Computed values

triclinic BiTi2O6 [P-1, triclinic] by r²SCAN+rVV10 => crystallographic density Dx 6.03 g/cc, formation energy with respect to competing phases 22 meV/atom, E_coh 5.91 eV per atom
hexagonal ordered Hf0.5Zr0.5Co2Si [P-6m2, hexagonal] by r²SCAN => modulus of rigidity (G) 89 GPa, elastic modulus (E) 226 GPa
orthorhombic Fe2V2O7 [Fdd2, orthorhombic] by r²SCAN+U => maximum altermagnetic spin splitting 0.53 eV, average altermagnetic (AM) splitting of opposite-spin bands 0.095 eV, energy gain of the most stable altermagnetic configuration over the lowest non-altermagnetic one 1.1 meV per magnetic atom
rhombohedral Ni8Be3AlSi4 [R3, rhombohedral] by r²SCAN => formation energy per atom -0.52 eV per atom